Simulation summary

Crystal, Case, Functional, Remark, "E_b (>0 bound) vs. interstitial H at 5.1 Å in a-Al2O3, E_F = E_CBM(GaN) [eV]"
V_O–H pair near the Al2O3/GaN(0001) heterointerface, "GaN(0001)/a-Al2O3, Ga face, interface 1, distance 1.1 Å into a-Al2O3", DFT (r2SCAN), one site in one model; includes a wider rearrangement of the stack; not checked against measurements, 0.91